Computed values

We ran LAK ΔSCF on r2SCAN geometries on an In atom (with a share of the trapped electrons; neighbours O at 2.17, 2.24, 2.25 and 2.55 Å; nearest metal In at 2.86 Å; 0.99 Å from the defect) at an O vacancy (charge 0; the missing O was bonded to 2 In and 1 Ga; nearest metals In at 1.0 Å, In at 2.2 Å, Ga at 2.9 Å, Ga at 3.4 Å and Zn at 3.7 Å) in InGaZnO4 quenched into the amorphous state at 270 K ps⁻¹ (remark: not checked against measurements; a learned potential made the glass; the structure isn't a minimum in HSE06) and found that its core-level In 3d binding-energy shift (relative to its element's mean in the defect-free film) is -0.13 eV.